r2SCAN meta-GGA predicts that Ga2Cu2MgY (No. 164) has a real part of the dielectric constant at a wavelength of 633 nm of -5.1 and an imaginary part of the dielectric function at 633 nm of 9.5.

HSE06 hybrid DFT predicts that V4Y3DyO16 (No. 21) (remark: 4f levels left out) has a calculated band gap of 4.49 eV.

r2SCAN meta-GGA gives SrCu2GeS4 (P3221) a m_n* parallel to the (001) plane of 0.66 m₀ and an electron effective mass m_e* along the c direction of 0.66 m₀.

r2SCAN meta-GGA gives Ga10PdLa2 (No. 139) an absorption cross section per unit volume of a small sphere in water from 400 to 700 nm of 11 μm²/μm³ and an absorption cross section per unit volume of a small sphere in water from 700 to 1350 nm of 3.8 μm²/μm³.